Compound	Method	Remark	ΔZPVE from reactants to products [kJ/mol]
gas-phase oxidative addition of NH3 to Pt(CH3)2(CO)2 to form PtH(CH3)2(NH2)(CO)2	ωB97X-D3(BJ)	the path may end in a higher isomer of the product	3.6